Computed values

amorphous multicomponent oxide with In, Ga and Zn cations in a mole ratio of 1:1:4, O atom (bonded to 4 Zn; 3.10 Å from the defect) at an O vacancy holding one H (charge +1; as H on metal; the missing O was bonded to 1 In and 2 Zn; nearest metals Zn at 1.7 Å, Zn at 1.7 Å, Zn at 2.8 Å, In at 3.0 Å and In at 3.3 Å)
functional: r2SCAN
remark: not checked against measurements; a learned potential made the glass; includes a lasting rearrangement of the glass; without the cell's charged background, about 0.2 eV higher per unit of positive charge; with the core hole its sign may differ
initial-state O 1s binding-energy shift (relative to its element's mean in the defect-free film): 0.15 eV
initial-state O 1s binding-energy shift (relative to the same atom without the defect): -0.49 eV